Q: What does r2SCAN give for NaMgAlF₆ (P312, trigonal)?
A: The calculated density is 2.94 g/cc, the energy relative to competing phases is 10 meV per atom and the atomization energy per atom is 4.97 eV/atom.

Task: estimate the r²SCAN+rVV10 result for CoAuSn₂ (P3̄m1, trigonal).
Answer: calculated density 10.77 g/cc, energy relative to competing phases 23 meV per atom, atomization energy per atom 3.99 eV/atom and D(E_F) 0.50 per eV per atom